Simulation summary

compound & space group & case & method & remark & result \\
\hline
rutile (TiO2) & - & carbon at an interstitial site (C_{i}) & r²SCAN & this charge state isn't settled & Q_Bader(C), q = +4 2.35 e; Q_Bader(C), q = 0 0.67 e \\
the aqueous oxidation of the Si-Ge bond of SiH2(OH)-Ge(GeH3)3 (a cluster model of SiGe) by HO2⁻ & - & 3 further explicit waters, etchant at 1 mol/L, multistep oxidation & r2SCAN-D4/SMD//B3LYP-D4 & this method missed its lab check; ωB97M-V's barriers for Ge and SiGe are far above those from measured etch rates & free energy of activation ΔG_act (25 °C, max. rise from reactants or any prior minimum) 32.2 kJ/mol; common logarithm of the transition-state theory (TST) rate per bond per second in 1 molar etchant at 25 °C 7.1 \\
[1-100] symmetric tilt grain boundary with (11-22) boundary plane in hcp Ru & - & - & RPBE & the same calculation in r2SCAN missed its lab check & interfacial energy of the grain boundary 0.707 J m-2 \\
HBr adsorbed on a free monolayer of MoS2 & - & coverage 0.72 per nm², intact & r2SCAN+rVV10 & not checked against measurements & adsorption energy (negative if bound) -0.17 eV \\
amorphous In-Ga oxide (In:Ga = 1:1) & - & Ga atom (with a share of the trapped electrons; neighbours O at 1.88, 1.88 and 1.88 Å; nearest metal In at 2.97 Å; 1.67 Å from the defect) at an O vacancy (charge 0; the missing O was bonded to 2 In and 1 Ga; nearest metals Ga at 1.7 Å, In at 1.9 Å, In at 2.0 Å, Ga at 3.7 Å and In at 3.7 Å) & LAK ΔSCF on r2SCAN geometries & not checked against measurements; a learned potential made the glass; the structure isn't a minimum in HSE06 & Ga 2p core-level binding energy shift relative to the Ga average in the defect-free film -0.40 eV \\
gas-phase reaction Hf(CH3)2Cp2 + Si(OH)2(OSiH3)2 → Hf(OSi(OH)(OSiH3)2)(CH3)Cp2 + CH4 & - & second reactant: a molecular model of a geminal silanol; surface modeled: silica & ωB97X-D3(BJ) & - & ΔS of reaction at 1 bar and 298 K -73.8 J/(mol K); ΣZPE(products) − ΣZPE(reactants) 3.6 kJ/mol \\
180° ferroelectric domain wall parallel to (010) in the polar orthorhombic (Pca2_1) phase of ZrO2 & - & tetragonal pattern kept, polar layers shifted by half a cell, -2% biaxial strain perpendicular to the polar axis & LDA on r2SCAN+rVV10 geometries & not checked against measurements & E_DW 288.8 mJ/m²; coherent domain-wall motion barrier per step, with O kept in its cation tetrahedron 12.2 mJ/m² \\
CaCu5-type LaCu5 & - & - & r2SCAN with spin–orbit coupling + Boltzmann transport & the same calculation in r2SCAN missed its lab check; the phonons aren't converged & electrical resistivity due to phonon scattering at 673 K, current along a 77.5 uOhm cm; electron-phonon resistivity at 673 K along [001] 34.1 uOhm cm; phonon-limited electrical resistivity at 673 K, averaged over directions 54.4 uOhm cm \\
α-cristobalite SiO2(101) with 4.9 single silanols per nm² & - & reaction O-H* + SiH2I2 → O-SiHI2* + H2 (first ligand exchange), 1.63 nm² cell & transition-state theory on rev-vdW-DF2//r2SCAN+rVV10 & r2SCAN+rVV10 missed its lab check on barriers & log_10 k(300 °C) for barrier crossing by the adsorbed reactant (k in s⁻¹) 0.1; log_10 k(400 °C) for barrier crossing by the adsorbed reactant (k in s⁻¹) 1.8 \\
Y2Ni2In & #127 & r2SCAN lattice parameters and atomic positions & r²SCAN & - & ρ₀λ product along a (constant mean free path approximation) 17.2 ×10⁻¹⁶ Ω m²; ρλ along the c axis at constant λ 12.6 ×10⁻¹⁶ Ω m²; ρ×λ figure of merit (constant mean free path, from the isotropic average of the conductivity tensor) 15.3 ×10⁻¹⁶ Ω m² \\
gaseous W(SiMe3)Cl5 & - & - & PBE0-D3(BJ) & - & molecular dipole moment 3.17 D; energy of the highest occupied molecular orbital -6.77 eV; theoretical E_gap (HOMO-LUMO) 2.61 eV; zero point energy 310.7 kJ/mol; molar entropy under standard conditions of pressure, 298 K 572 J/(mol K); harmonic frequency of the strongest IR band 843 cm-1 \\
SiClCH3* → CH3* + SiCl* on Co(0001) & - & - & harmonic transition-state theory on RPBE//rev-vdW-DF2 & - & log10 of the forward rate constant in s⁻¹ at 200 °C 2.7; log10 of the forward rate constant in s⁻¹ at 300 °C 4.3; log10 of the forward rate constant in s⁻¹ at 400 °C 5.5; log10 of the site-normalized backward rate constant in s⁻¹ at unit coverages, 300 °C 6.8 \\